Calculated properties

At the PET-OMat-S (machine-learned potential) level, Ag1 La1 Ni4 [F-43m] shows a bulk modulus B0 of 120 GPa.
According to PET-OMat-S (machine-learned potential), Tl1 Zr5 [Amm2] has a bulk modulus B0 of 92 GPa.
At the SevenNet-l3i5 (machine-learned potential) level, In1 Mn2 Pd1 [F-43m] shows a bulk modulus B0 of 109 GPa.
According to DFT-PBEsol, cubic Laves phase ZrCo2 has a bulk modulus B0 of 207 GPa. As measured, it has a bulk modulus of 153 GPa.
At the DFT-r2SCAN level, BaMgAg [P4/nmm] shows a bulk modulus B0 of 22 GPa.
According to PET-OMAD-S (machine-learned potential), Al1 N8 Sc1 Y6 [P2/m] has a bulk modulus B0 of 172 GPa.
At the SevenNet-0 (machine-learned potential) level, Br4 Cl2 Cs2 Ru1 [I4/mmm] (remark: doubtful: it relaxed to a cell whose proportions differ from the given one's by over 8%) shows a bulk modulus B0 of 8 GPa.
According to SevenNet-0 (machine-learned potential), Al1 Ca1 In1 Se4 [I-4] (remark: doubtful: it relaxed to a cell whose proportions differ from the given one's by over 8%) has a bulk modulus B0 of 21 GPa.
According to BEEF-vdW, Ni1 Ti7 [Im-3m] has a bulk modulus B0 of 114 GPa.
According to DFT-r2SCAN, GeSiO4 [Cmmm] has a bulk modulus B0 of 283 GPa.
At the DFT-r2SCAN level, Al4GaAs5 [I-4] shows a bulk modulus B0 of 76 GPa.
At the PET-OMat-S (machine-learned potential) level, Cd3 Mg2 S3 Se2 [R3m] shows a bulk modulus B0 of 49 GPa.
According to DFT-PBEsol, Ba2TaGeO6 [P4/mmm] has a bulk modulus B0 of 135 GPa.
According to PET-OMat-S (machine-learned potential), Al1 Na1 Ni2 Se4 [I-42m] has a bulk modulus B0 of 50 GPa.
At the PET-MAD-S 1.6 (machine-learned potential) level, Al1 Mo2 W1 [P4/mmm] shows a bulk modulus B0 of 210 GPa.
According to PET-OMat-S (machine-learned potential), Hg5 Mg1 S3 Se3 [P3m1] has a bulk modulus B0 of 45 GPa.